DFT results

## Au2 Co1 Cu1 Sn4(11-20) (P3m1), 8.2 Å slab
r²SCAN results
workfunction: 4.5 eV

## Cu1 Ni2 Ru1(11-20) (P-6m2), 7.7 Å slab
GGA-PBEsol results
workfunction: 4.7 eV

## Al5 Pd2 Zr1, thin film exposing the (100) face, thickness t ≈ 10 Å (ordered-cell indices)
GGA-PBEsol results
workfunction: 4.5 eV

## Ge3 La1 Ni1(100) (I4mm), 6.6 Å slab
GGA-PBEsol results
workfunction: 4.0 eV

## Ca5 Sr1 Zn6(100) (Cmmm), 7.8 Å slab
HSE results
workfunction: 3.1 eV

## Fe2 Ir1(001) (Cmcm), 10.1 Å slab
r²SCAN results
remark: not the ground state; doubtful
workfunction: 5.0 eV

## Hf4 Nb1 Zn5(101) (P4/mmm), 9.8 Å slab
optB88-vdW results
workfunction: 4.2 eV

## Ir6 Mg5 Ti1, thin film exposing the (001) face, ~13 Å slab cut parallel to {110} of the cubic parent structure, with Zn occupying the outermost Mg sites
GGA-PBEsol results
workfunction: 4.5 eV

## CoGa2Al6 (P-62m), (10-10) surface, 17.8 Å film
HSE results
workfunction: 4.3 eV

## Ga3 Ir1 Y2(10-10) (P6<sub>3</sub>/mmc), 14.1 Å slab
HSE results
workfunction: 3.2 eV

## Co5 Cr1(100) (C2/m), 11.0 Å slab
GGA-PBEsol results
remark: doubtful
workfunction: 4.7 eV

## Zr3O, (11-20) film, about 11 Å thick
HSE results
workfunction: 3.3 eV